compound & space group & system & theory & remark & engineering shear strain at the peak stress [%] \\
\hline
AlCo & Pm-3m & in shear on (123) along [11-1], other stresses relaxed & GGA-PBEsol & not checked against measurements & 24.5 \\
Pd & Fm-3m & in shear on (111) along [-1-12], other stresses relaxed & r2SCAN meta-GGA & not checked against measurements; a lower, probably false magnetic state was set aside; in r2SCAN an instability sets in before the peak & 26.2 \\